DFT results

rhombohedral LaAlO3 (space group R-3c), -1% biaxial strain in the (10-10) plane / PET-OMat-S (machine-learned potential) / energy relative to the unstrained cell 2.447 meV/atom / mean in-plane stress, positive in tension -3.799 GPa
Sn5Ba3 (space group #63), +1% biaxial strain in the (001) plane / PBEsol+D3 / energy relative to the unstrained cell 1.596 meV/atom / mean in-plane stress, positive in tension 0.742 GPa
Ca4FeNi2C5 (space group C2/m), +3% biaxial strain in the (001) plane, other dimensions held / hybrid DFT (HSE06) (remark: not the ground state; doubtful) / energy relative to the unstrained cell 15.36 meV/atom / mean in-plane stress, positive in tension 4.568 GPa
AgPd4 (space group #166), +1% uniaxial strain along [11-20] / EAM (force field) / energy relative to the unstrained cell 0.566 meV/atom / uniaxial stress, positive in tension 1.163 GPa
LaY2ScP4 (space group Imma), -2.25% biaxial strain in the (001) plane, other dimensions held / PET-OMAD-S (machine-learned potential) / energy relative to the unstrained cell 14.61 meV/atom / mean in-plane stress, positive in tension -5.018 GPa
Ge (space group #96), +3% biaxial strain in the (100) plane, other dimensions held / Tersoff (force field) / energy relative to the unstrained cell 10.04 meV/atom / mean in-plane stress, positive in tension 2.466 GPa
ZnMgS2 (space group #115), +1.5% biaxial strain in the (001) plane / vdW-DF3-opt2 / energy relative to the unstrained cell 1.968 meV/atom / mean in-plane stress, positive in tension 0.996 GPa
Rh4CuAl5 (space group P4/mmm), -2.4% biaxial strain in the (001) plane / BLYP / energy relative to the unstrained cell 14.12 meV/atom / mean in-plane stress, positive in tension -6.314 GPa
graphite (C) (space group #194), +3% shear strain between [11-20] and [0001] / vdW-DF3-opt2 / energy relative to the unstrained cell 0.142 meV/atom / shear stress 0.173 GPa
MnZrGe (space group #139), +2.25% uniaxial strain along [001] / DFT-PBEsol / energy relative to the unstrained cell 5.057 meV/atom / uniaxial stress, positive in tension 4.569 GPa
ZnCa4O5 (space group #79), +1.5% biaxial strain in the (001) plane, other dimensions held / DFT (r2SCAN) / energy relative to the unstrained cell 4.966 meV/atom / mean in-plane stress, positive in tension 4.206 GPa
Ag4SiGeS6 (space group P1), +2% uniaxial strain along [100] / MACE-MPA-0 (machine-learned potential) / energy relative to the unstrained cell 1.086 meV/atom / uniaxial stress, positive in tension 0.784 GPa
Fe (space group #225), +2.4% shear strain between [001] and [110] / EAM (force field) / energy relative to the unstrained cell 1.557 meV/atom / shear stress 1.771 GPa
Mn3Zn11 (space group Immm), -3% biaxial strain in the (001) plane / DFT-PBEsol (remark: doubtful) / energy relative to the unstrained cell 16.79 meV/atom
Al5B2P2As5 (space group #160), +2% biaxial strain in the (0001) plane / GFN1-xTB (tight binding) / energy relative to the unstrained cell 7.425 meV/atom / mean in-plane stress, positive in tension 3.009 GPa
ScAg3As2O8 (space group C2/m), +2.4% biaxial strain in the (100) plane / DFT-PBEsol / energy relative to the unstrained cell 4.925 meV/atom / mean in-plane stress, positive in tension 2.646 GPa
Cu3Au-type Pt3Ti, -0.5% uniaxial strain along [001] / PET-OMAD-S (machine-learned potential) / energy relative to the unstrained cell 0.271 meV/atom / uniaxial stress, positive in tension -1.174 GPa
triclinic V2Mg2O7, -0.5% uniaxial strain along [010] / DFT (r2SCAN) / energy relative to the unstrained cell 0.104 meV/atom / uniaxial stress, positive in tension -0.533 GPa
Pd3V (space group #194), -0.75% biaxial strain in the (0001) plane / DFT-PBEsol / energy relative to the unstrained cell 2.107 meV/atom / mean in-plane stress, positive in tension -3.102 GPa
LaMg2As2 (space group #164), +4.5% biaxial strain in the (0001) plane / DFT (r2SCAN) (remark: doubtful) / energy relative to the unstrained cell 32.04 meV/atom
Bi3PtNi (space group #11), +1.5% uniaxial strain along [001] / PET-OMAD-S (machine-learned potential) / energy relative to the unstrained cell 0.885 meV/atom / uniaxial stress, positive in tension 0.849 GPa
SnTiBa2O6 (space group #225), -0.75% biaxial strain in the (001) plane / DFT-PBEsol / energy relative to the unstrained cell 1.754 meV/atom / mean in-plane stress, positive in tension -2.572 GPa
ReRb2CsO4 (space group #82), -3.6% uniaxial strain along [110] / PET-OMAD-S (machine-learned potential) / energy relative to the unstrained cell 2.506 meV/atom / uniaxial stress, positive in tension -1.135 GPa
Mo3V3Si2 (space group #155), +1.8% shear strain between [1-100] and [0001] / PET-MAD-S 1.6 (machine-learned potential) / energy relative to the unstrained cell 1.884 meV/atom / shear stress 2.526 GPa
AlGa3Se3S (space group #156), -1.5% biaxial strain in the (0001) plane / r²SCAN+D3(BJ) / energy relative to the unstrained cell 4.727 meV/atom / mean in-plane stress, positive in tension -2.089 GPa
Y2NiGe3 (space group P6/mmm), +3% biaxial strain in the (11-20) plane / PET-OMat-S (machine-learned potential) / energy relative to the unstrained cell 17.17 meV/atom / mean in-plane stress, positive in tension 4.415 GPa
hexagonal close-packed Ni, +3% uniaxial strain along [0001] / MEAM (force field) / energy relative to the unstrained cell 9.679 meV/atom / uniaxial stress, positive in tension 9.295 GPa
ZnPt6Sb (space group #123), +2.4% biaxial strain in the (001) plane / DFT (r2SCAN) (remark: doubtful) / energy relative to the unstrained cell 12.37 meV/atom
TaHfBa2O6 (space group #123), -2% biaxial strain in the (110) plane / MACE-MPA-0 (machine-learned potential) / energy relative to the unstrained cell 11.94 meV/atom / mean in-plane stress, positive in tension -6.917 GPa
AlO (space group Imm2), -3% biaxial strain in the (010) plane, other dimensions held / PET-OMAD-S+D3(BJ) (machine-learned potential) / energy relative to the unstrained cell 22.70 meV/atom / mean in-plane stress, positive in tension -8.514 GPa
Ni5Pu (space group #191), +0.5% biaxial strain in the (0001) plane / MACE-MPA-0 (machine-learned potential) / energy relative to the unstrained cell 0.577 meV/atom / mean in-plane stress, positive in tension 1.343 GPa
Ni4Pd4Fe (space group #12), -2% biaxial strain in the (100) plane / SevenNet-l3i5 (machine-learned potential) / energy relative to the unstrained cell 10.04 meV/atom / mean in-plane stress, positive in tension -6.103 GPa